Computed values

At the GGA-PBE level, a neutral F interstitial in Mg4S2SeTe in P3m1 (32-atom cell) shows a largest host-atom relaxation distance of 0.439 Å. At the GGA-PBEsol level, a (11$\bar{2}$0)-oriented slab of CaKCO$_{3}$F (approx. thickness 8 Å, Se instead of the outermost O) shows an ionisation energy of 5.08 eV. According to DFT-LDA, an ultrathin sheet of WSSe in P$\bar{3}$m1, #164 (4 ML) has an ionisation energy of 5.40 eV. According to GGA-PBE, a (001)-oriented slab of In (film thickness ~9 Å) has a vacuum work function of 3.93 eV. According to PBEsol+D3(BJ), α-Ga2O3 in R-3c has a theoretical width of the largest electronic gap close to E$_{F}$ of 2.696 eV and a theoretical E$_{LUMO}$ − E$_{HOMO}$ of 2.696 eV. When Ga2O3 (R-3c) is measured, the band gap is 5.1 eV (α, corundum). According to GGA-PBEsol, ordered Zr$_{0.5}$Ti$_{0.5}$H in Pmmm, #47 has a mean density of states in a window of roughly ±0.4 eV centred on E$_{F}$ of 0.607 states/eV per atom. At the GGA-PBE level, the (100) face of Co$_{2}$TaTiSi$_{2}$ in Pmn2$_{1}$, #31 (7.3 Å thick) (remark: doubtful: it includes the strain energy of another functional's geometry) shows a surface energy of 2.84 J/m². At the rev-vdW-DF2 level, rutile VO$_{2}$ in P4$_{2}$/mnm, #136 shows a net spin moment of 0.33 μ_B/atom. At the SevenNet-0 (machine-learned potential) level, Ge3Si in P63mc shows an average volume per atom of 22.7 Å³/atom. According to PBE+D3(BJ), neutral antisite tellurium on the selenium sublattice ($\mathrm{Te_{Se}}$) (site 1 of 2) in ordered GaTe$_{0.25}$Se$_{0.5}$S$_{0.25}$ in P3m1, #156 (32-atom simulation cell, with respect to the elemental phases) (remark: doubtful) has an E$_{f}$ of 0.61 eV. According to GGA-PBEsol, the (110) surface of CuSn4 in Ccce (8.5 Å film) has a vacuum work function of 4.02 eV. According to GGA-PBEsol, a substitutional palladium impurity at the nickel site ($\mathrm{Pd_{Ni}}$) (next to 1 Ge, 6 Ni and 6 Si) in ordered NiGe$_{0.25}$Si$_{0.75}$ in R3, #146 (dopant: Pd, 25%) has an a of 6.457 Å, a c-axis length of 8.165 Å, an average bond length at the dopant site (13 nearest neighbors) of 2.665 Å and a lattice volume change on a per-atom basis of 6.453 %. According to GGA-PBE, the (010) face of AlGa$_{2}$As$_{3}$ in Imm2, #44 (18.1 Å thick) has an ionisation energy of 5.06 eV. According to revPBE+D3, a neutral Zn vacancy in spinel ZnGa2O4 in Fd-3m (28-atom cell) has a total spin magnetic moment of the cell of 2 Bohr magnetons and a maximum atom-resolved spin moment of 0.455 Bohr magnetons. According to GGA-PBEsol, the (001) face of monoclinic Ag$_{2}$CO$_{3}$ (14.8 Å thick) has an EA of 5.38 eV. According to r²SCAN, a neutral Si vacancy (site 3 of 4) in SnSi4C2Ge3 in Cm (30-atom cell, from the pure elements) has an E$_{f}$ of 3.13 eV. According to DFT-LDA, a (001) film of TiCu2 (about 9 Å thick (on the ordered crystal's own axes), with Si for the outermost Cu) has a theoretical E$_{gap}$ of 0.00 eV. At the GGA-PBEsol level, a substitutional antimony impurity at the germanium site ($\mathrm{Sb_{Ge}}$) in a sheet of GeTiO$_{3}$ (dopant: Sb, 25%) (remark: doubtful) shows a vacuum work function of 3.43 eV. At the PBE+D3(BJ) level, KLaSiCO6 in Pmn21 shows a hole effective mass m$_{h}$* harmonically averaged over directions of 1.875 mₑ. At the GGA-PBEsol level, W$_{2}$TaN$_{3}$ in P$\bar{6}$m2, #187 shows an a of 2.877 Å and a c-axis length of 17.21 Å. According to r²SCAN, a neutral In vacancy (site 1 of 2) in In2GaSb3 in P3m1 (24-atom cell) has a mean density of states in a window of roughly ±0.4 eV centred on E$_{F}$ of 0.338 states/eV per atom. According to r²SCAN, a neutral fluorine interstitial defect ($\mathrm{F_{i}}$) in PbHCl in P6$_{3}$/mmc, #194 (24-atom simulation cell, with respect to the elemental phases) (remark: doubtful: it includes the strain energy of another functional's geometry) has an E$_{f}$ of -2.15 eV. At the HSE06@PBE level, the (11$\bar{2}$0) face of MgCd$_{2}$SeTe$_{2}$ in P3m1, #156 (9.1 Å thick) shows a theoretical E$_{gap}$ of 2.24 eV. At the PBE+D3(BJ) level, the (11$\bar{2}$0) face of Ga$_{2}$BAs$_{3}$ in P3m1, #156 (5.8 Å thick) (remark: doubtful: the gap is so narrow that the bands may be crossed or inverted) shows a theoretical lowest direct bandgap of 0.256 eV.